First-principles data

compound & case & method & remark & result \\
\hline
Rh(CH2CHCHCH2)Cp adsorbed on Rh(111) precovered with 7.6 CO per nm² & 1.57 nm² cell & optB88-vdW//rev-vdW-DF2 & the same calculation in rev-vdW-DF2 missed its lab check on clean surfaces & formation energy (against Rh(CH2CHCHCH2)Cp(g)) -2.47 eV; change in adsorption energy relative to the clean surface (positive = weaker binding) 0.34 eV \\
CHCH(CH)O/Ir(100) & - & r²SCAN+rVV10//rev-vdW-DF2 & the same calculation in rev-vdW-DF2 missed its lab check & E$_{form}$ (ref. CH$_{4}$(g), H$_{2}$O(g), H$_{2}$(g)) 3.20 eV \\